Simulation summary

Compound & Space group & Theory & States at the Fermi level per eV per atom of its element (Pt 5d) & States at the Fermi level per eV per atom of its element (Ge 4s) & States at the Fermi level per eV per atom of its element (Ge 4p) \\
\hline
Mg$_2$Pt$_9$Ge & #123 & r²SCAN & 0.81 & 0.020 & 0.15 \\